Simulation summary

gas-phase dissociative electron attachment e⁻ + ZnMe(NMe2) → Zn(NMe2) + CH3⁻ by r2SCAN-D4//ωB97X-D3(BJ) (remark: not checked against measurements) => thermochemical threshold at 0 K 3.14 eV
gas-phase dissociative ionization e⁻ + AlMe(OtBu) → Al(OtBu) + CH3⁺ + 2 e⁻ by B2GP-PLYP-D3(BJ)//ωB97X-D3(BJ) (remark: not checked against measurements) => thermochemical threshold at 0 K 11.11 eV
gas-phase dissociative electron attachment e⁻ + CuH(vtms) → CuH⁻ + SiMe3(vinyl), vtms: vinyltrimethylsilane by ωB97M-V//ωB97X-D3(BJ) (remark: not checked against measurements) => thermochemical threshold at 0 K 0.86 eV
B(CO)⁺ formation from gas-phase BH(CO) (e⁻ + BH(CO) → B(CO)⁺ + H + 2e⁻) by PBE0-D3(BJ)//ωB97X-D3(BJ) (remark: not checked against measurements) => thermochemical threshold at 0 K 13.55 eV
the gas-phase dissociative ionization e⁻ + tBuCOOH → (CH3)2CC(O)OH + CH3⁺ + 2 e⁻, parent molecule: pivalic acid by B2GP-PLYP-D3(BJ)//ωB97X-D3(BJ) (remark: this method's mean absolute error is over its lab check's limit) => thermochemical threshold at 0 K 13.01 eV
the gas-phase dissociative ionization e⁻ + HfOCl → HfO⁺ + Cl + 2 e⁻ by r2SCAN-D4//ωB97X-D3(BJ) (remark: not checked against measurements) => thermochemical threshold at 0 K 12.37 eV
gas-phase dissociative ionization e⁻ + ZnEt → Zn⁺ + C2H5 + 2 e⁻ by B2GP-PLYP-D3(BJ)//ωB97X-D3(BJ) (remark: not checked against measurements) => thermochemical threshold at 0 K 9.71 eV
the gas-phase dissociative ionization e⁻ + IrH2F2 → IrH2F⁺ + F + 2 e⁻ by PBE0-D3(BJ)//ωB97X-D3(BJ) (remark: not checked against measurements) => thermochemical threshold at 0 K 13.56 eV
e + MoBr(CO)3 → Br + Mo(CO)3+ + 2e (dissociative ionization, gas phase) by PBE0-D3(BJ)//ωB97X-D3(BJ) (remark: not checked against measurements) => thermochemical threshold at 0 K 11.13 eV
gas-phase ion-pair process e⁻ + InH$_{2}$(NH$_{2}$) → InH$_{2}$⁺ + NH$_{2}$⁻ + e⁻ by PBE0-D3(BJ)//ωB97X-D3(BJ) (remark: not checked against measurements) => thermochemical threshold at 0 K 9.32 eV
gas-phase dissociative ionization e⁻ + Si(NMe2)3(OiPr) → Si(NMe2)2(OiPr) + NMe2⁺ + 2 e⁻ by r2SCAN-D4//ωB97X-D3(BJ) (remark: not checked against measurements; a ground state's spin is unsure; the ion is taken intact, though it has a lower isomer) => thermochemical threshold at 0 K 12.49 eV
gas-phase EI fragmentation pathway Ga(SiH$_{3}$)$_{2}$ + e⁻ → [Ga(SiH$_{3}$)]⁺ + SiH$_{3}$ + 2e⁻ by PBE0-D3(BJ)//ωB97X-D3(BJ) (remark: not checked against measurements) => thermochemical threshold at 0 K 8.85 eV
the gas-phase dissociative electron attachment e⁻ + AlI → Al + I⁻ by r2SCAN-D4//ωB97X-D3(BJ) (remark: not checked against measurements) => thermochemical threshold at 0 K 0.65 eV
gas-phase dissociative electron attachment e⁻ + Pd(allyl)F → Pd(allyl)⁻ (rearranged) + F by r2SCAN-D4//ωB97X-D3(BJ) (remark: not checked against measurements) => thermochemical threshold at 0 K 3.70 eV
the gas-phase dissociative electron attachment e⁻ + NbEtCl4 → NbCl4 + C2H5⁻ by B2GP-PLYP-D3(BJ)//ωB97X-D3(BJ) (remark: not checked against measurements) => thermochemical threshold at 0 K 2.01 eV
gas-phase ion-pair formation e⁻ + AlMe2(OiPr) → AlMe2⁺ + OiPr⁻ + e⁻ by B2GP-PLYP-D3(BJ)//ωB97X-D3(BJ) (remark: not checked against measurements) => thermochemical threshold at 0 K 9.44 eV
the gas-phase dissociative ionization e⁻ + MoOFCl → MoOF + Cl⁺ + 2 e⁻ by r2SCAN-D4//ωB97X-D3(BJ) (remark: not checked against measurements) => thermochemical threshold at 0 K 17.43 eV
e + Mo(CO)5(PF3) → CO + Mo(CO)4(PF3)+ + 2e (dissociative ionization, gas phase) by B2GP-PLYP-D3(BJ)//ωB97X-D3(BJ) (remark: not checked against measurements) => thermochemical threshold at 0 K 10.26 eV
gas-phase dissociative electron attachment e⁻ + BMe2(OH2) → BMe2⁻ + H2O by ωB97M-V//ωB97X-D3(BJ) (remark: not checked against measurements) => thermochemical threshold at 0 K 0.13 eV
dissociative electron ionisation of an isolated SiBr$_{2}$I molecule giving neutral SiBrI, Br⁺ and 2 outgoing electrons by ωB97M-V//ωB97X-D3(BJ) (remark: not checked against measurements) => thermochemical threshold at 0 K 13.77 eV
gas-phase ion-pair formation e⁻ + BMe2(NHtBu) → BMe2⁻ + NHtBu⁺ (rearranged) + e⁻ by B2GP-PLYP-D3(BJ)//ωB97X-D3(BJ) (remark: not checked against measurements) => thermochemical threshold at 0 K 10.43 eV
dissociative electron ionisation of an isolated TaF$_{5}$(C$_{2}$H$_{4}$) molecule giving neutral TaF$_{4}$(C$_{2}$H$_{4}$), F⁺ and 2 outgoing electrons by r2SCAN-D4//ωB97X-D3(BJ) (remark: not checked against measurements) => thermochemical threshold at 0 K 23.11 eV
the gas-phase dissociative ionization e⁻ + C2H → CH + C⁺ + 2 e⁻, parent molecule: ethynyl radical by B2GP-PLYP-D3(BJ)//ωB97X-D3(BJ) (remark: not checked against measurements) => thermochemical threshold at 0 K 18.81 eV
the gas-phase dissociative ionization e⁻ + RhCp(CO)(py) → RhCp(py)⁺ (rearranged) + CO + 2 e⁻, py: pyridine by PBE0-D3(BJ)//ωB97X-D3(BJ) (remark: not checked against measurements) => thermochemical threshold at 0 K 7.75 eV